When rhombohedral Cu3Ir3S8 [R-3m] is calculated with r2SCAN, the position of the reflectivity dip is 700 nm and the reflectance at the dip is 28 %.
When hexagonal Y3Ni2RhIn3 [P-62m] is calculated with r2SCAN, the position of the reflectivity dip is 620 nm and the reflectance at the dip is 47 %.
When tetragonal Zr8CuAl2 [P4/mmm] is calculated with r2SCAN, the position of the reflectivity dip is 420 nm and the reflectance at the dip is 51 %.
When hexagonal Mg6RuGa2 [P-62m] is calculated with r2SCAN, the position of the reflectivity dip is 470 nm and the reflectance at the dip is 63 %.